- monoclinic Cs3AlS3 (#12): DFT-r2SCAN magnetic moment per atom 0.00 μB per atom
- orthorhombic K4CuO2I2 (#72): DFT-r2SCAN magnetic moment per atom 0.00 μB per atom
- orthorhombic Li2MnBr4 (#65): DFT-r2SCAN maximum local magnetic moment 4.50 Bohr magnetons, magnetic polarization J 0.00 T, energy of the lowest non-ferromagnetic order relative to the ferromagnetic state -2 meV per magnetic atom
- monoclinic TlAs (#14): r2SCAN+rVV10 B0 27 GPa
- monoclinic As3PTe2S3 (#11): r2SCAN+D4 mean atomic volume 28.6 Å³/atom
- hexagonal Ca5GaSn3 (#193): DFT-r2SCAN magnetic moment per atom 0.00 μB per atom
- rhombohedral Rb2Zr4O9 (#166): DFT-r2SCAN mass per unit volume 4.84 g cm⁻³, cohesive energy (E_coh) 6.56 eV per atom
- AgVCl6 (Fddd): r2SCAN+rVV10 magnetic moment per atom 0.00 μB per atom
- monoclinic NaC2N3 (#5): DFT-HSE06 calculated lowest direct bandgap 4.08 eV
- V2O5 (I213), no spin: DFT-r2SCAN enthalpy of formation -2.41 eV per atom [lab value: V2O5 (Pmmn): formation enthalpy -1552 kJ/mol, or -2.298 eV/atom (298 K)]
- tetragonal Pb2ZrVO6 (#107), gap: HSE06, wavelength: 589, thickness: 500: r2SCAN+U with independent particles and HSE06's gap, where absorption reaches 1 per μm (remark: by direct transitions alone, 0.16 eV above the indirect gap) threshold energy hν for an absorption coefficient of 1 per micron 3.32 eV
- orthorhombic Ni2SiP (#19): DFT-PBE mean atomic volume 12.8 Å³/atom
- rhombohedral Mg2NBr (#166): r2SCAN+rVV10 mass per unit volume 3.92 g cm⁻³, formation energy ΔEcp relative to the most competing phases 61 meV/atom, cohesive energy (E_coh) 3.66 eV per atom
- rhombohedral ScMoO3 (#155): r2SCAN+U magnetic moment per atom 0.00 μB per atom
- hexagonal Cd(OH)Cl (#186): DFT-HSE06 calculated band gap 4.05 eV
- SrHgSn (P63mc): DFT-PBEsol (remark: metallic, and in good metals electrons carry most of the heat) electron thermal conductivity ke at 300 K (WF law) 11.00 W/(m·K), Debye-averaged speed of sound 2.06 km/s, longitudinal sound velocity along the fastest direction 3.38 km/s, min. single-crystal sound speed (all directions) 1.62 km/s, acoustic impedance Z (polycrystal) 25.7 MRayl, Cahill–Watson–Pohl κL,min at T = 300 K 0.41 W/(m·K)
- NaCaSi4 (I-4m2): DFT-r2SCAN magnetic moment per atom 0.00 μB per atom
- spinel NiFeAlO4 (#74): r2SCAN+U enthalpy of formation -2.15 eV per atom
- orthorhombic Cs3SbS4 (#62): DFT-HSE06 calculated lowest direct bandgap 3.42 eV
- rhombohedral Tl2O (#166): DFT-r2SCAN mass per unit volume 9.83 g cm⁻³, formation energy ΔEcp relative to the most competing phases -97 meV/atom, cohesive energy (E_coh) 3.00 eV per atom [lab value: density 10.45 g/cm³, cohesive energy 2.69 eV per atom (heats of formation)]
- LaRhIn5 (P4/mmm): DFT-r2SCAN enthalpy of formation -0.58 eV per atom
- hexagonal NaCaBi (#194): r2SCAN+rVV10 B0 32 GPa
- monoclinic TlBiO2 (#11): r2SCAN+rVV10 mass per unit volume 8.97 g cm⁻³, cohesive energy (E_coh) 3.72 eV per atom
- VFeC (P4/nmm): DFT-r2SCAN (remark: the magnetic order is undecided) magnetic moment per atom 0.95 μB per atom